{"formula": "Pt4IrCo4", "sg": "C2/m, #12", "case": "(001) facet, slab: large", "xc": "r2SCAN", "r2SCAN-calculated oxygen adsorption energy ΔE_O [eV]": 1.25}
{"formula": "PdCs2Si5Se4S8", "sg": "I4/mcm, #140", "case": "phosphorus dopant on a sulfur site", "xc": "the study of a defect (r2SCAN, against HSE06's band edges)", "defect formation energy at mid-gap under the most favorable growth conditions [eV]": 1.97, "E_peak of the acceptor emission [eV]": 1.39}
{"formula": "Hf2ThN2", "sg": "R-3m, #166", "xc": "r2SCAN", "calculated E_gap [eV]": 0.00}
{"formula": "ThSb3N", "sg": "P4/nmm", "xc": "PBEsol", "magnetic moment [μ_B/atom]": 0.00}
{"formula": "ZnCd6Hg2Te3Se6", "sg": "Imm2, #44", "xc": "r2SCAN+rVV10", "formation enthalpy [eV/atom]": -0.56}
{"formula": "SrVTeO6", "sg": "P312", "xc": "r2SCAN", "cell volume per atom [Å³ per atom]": 13.7}
{"formula": "monostrontium ruthenate", "sg": "Cmcm, #63", "xc": "r2SCAN", "D_calc [g/cc]": 6.09, "energy above the lowest-energy combination of other phases [meV/atom]": 106, "cohesive energy [eV/atom]": 5.27, "experimental value": "SrRuO3 (orthorhombic, Pnma): density 6.484 g/cm³"}
{"formula": "In6PtPd4Ni13N4", "sg": "P4/mmm, #123", "case": "neutral nitrogen-site vacancy, under nitrogen-rich conditions", "xc": "r2SCAN", "ΔEf [eV]": 0.43}
{"formula": "Sn15AuCsTe15", "sg": "P1, #1", "xc": "r2SCAN", "shear elastic modulus [GPa]": 12, "elastic modulus [GPa]": 31}
{"formula": "CsSc2SbTe2", "sg": "P-3m1", "xc": "r2SCAN", "cell volume per atom [Å³ per atom]": 32.3}
{"formula": "W8PdCu8Ba15O48", "sg": "Pmm2, #25", "xc": "r2SCAN+U", "magnetic moment [μ_B/atom]": 0.00}
{"formula": "Ta9S", "sg": "Amm2", "xc": "r2SCAN+D4", "magnetic moment [μ_B/atom]": 0.00}
{"formula": "HfAgCsTe3", "sg": "Cmcm, #63", "xc": "HSE06", "calculated minimum direct energy gap [eV]": 0.42, "calculated band gap including spin-orbit coupling [eV]": 0.24}
{"formula": "Y2Ca2Te5", "sg": "P-3m1, #164", "xc": "r2SCAN+rVV10", "calculated minimum direct energy gap [eV]": 2.09}
{"formula": "NbNaS6", "sg": "Cc, #9", "xc": "r2SCAN+rVV10", "cell volume per atom [Å³ per atom]": 20.9}
{"formula": "Al3GaIr4", "sg": "P4/mmm, #123", "xc": "r2SCAN", "formation enthalpy [eV/atom]": -0.88}